DFT results

PET-MAD-S 1.6+D3(BJ) (machine-learned potential) gives Al<sub>2</sub>MgTe<sub>4</sub> (R-3m, No. 166) a formation energy of -0.7 eV per atom.
r2SCAN meta-GGA gives Pb<sub>3</sub>SnHg<sub>4</sub>S<sub>4</sub> (P3m1, No. 156) a formation energy of -0.3 eV per atom.
DFT-LDA predicts that TaTi3Si2Ge2 (Pm) (remark: doubtful: it includes the strain energy of another functional's geometry) has a formation energy of -0.6 eV per atom.
DFT-LDA gives VNbZrN<sub>3</sub> (P6<sub>3</sub>22, No. 182) a formation energy of -1.4 eV per atom.
PBEsol+D3 gives InAgSTe (I2<sub>1</sub>2<sub>1</sub>2<sub>1</sub>, No. 24) (remark: doubtful: it includes the strain energy of another functional's geometry) a formation energy of -0.3 eV per atom.
HSE06 hybrid DFT predicts that NaLi3Be2Te3S (Cm) has a formation energy of -0.9 eV per atom.
HSE06 hybrid DFT gives FrKI2 (R-3m) a formation energy of -1.7 eV per atom.
DFT (PBEsol) predicts that Cu<sub>2</sub>GeSTe<sub>2</sub> (Imm2, No. 44) has a formation energy of -0.1 eV per atom.